DFT results

isolated system of one neutral osmium atom and one neutral platinum atom, lowest electronic state found, unrestricted calculation by scalar-relativistic CCSD(T) (remark: unlike r2SCAN's) -> net number of unpaired spins (1 Å apart) 2, net number of unpaired spins (1.2 Å apart) 0.00